First-principles data

1. GdRh3 [R-3m], (11-26) surface: r²SCAN vacuum work function 4.03 eV
2. Hf6Hg5C5 [P-3m1]: r²SCAN D_calc 12.90 g cm⁻³, E_compound − E_competing phases 14 meV atom⁻¹, atomization energy per atom 5.63 eV per atom, DOS at EF 0.23 per eV per atom
3. Sc4Zr9S24 [C2/m]: r²SCAN shear elastic modulus 23 GPa, Young's modulus E 57 GPa
4. ordered K₀.₅Na₀.₅CuO₂ [Pmmn, no. 59]: r²SCAN+U ΔHf -1.12 eV per atom